* YLaTeO6 [No. 19]: HSE06 hybrid DFT theoretical energy band gap 5.0 eV
* InVO4 [P-1]: r2SCAN+rVV10 crystal density 5.81 g/cm3, E_coh per atom 5.45 eV per atom [experimental value: InVO4 (phase not stated): density 4.61 g/cm³ (crystalline phase)]
* Zr5C4N [No. 87]: r2SCAN meta-GGA formation energy from the elements -1.2 eV per atom
* In31HgO48 [No. 2]: HSE06 hybrid DFT theoretical energy band gap 1.3 eV